{"formula": "MgO", "case": "B-B pair (B_Mg–B_Mg), charge -1, spin 1/2, about C2v symmetry, nucleus: Mg with 6 O at 2.05 to 2.20 Å, 2.7 Å from the atom with the most spin, mean of 4 alike", "xc": "HSE06", "remark": "the isotropic part lacks core polarization", "²⁵Mg principal hyperfine coupling constant of smallest magnitude [MHz]": 0.69, "²⁵Mg A-tensor eigenvalue ranked second by absolute value [MHz]": 0.96, "largest-magnitude ²⁵Mg A-tensor eigenvalue [MHz]": 1.13}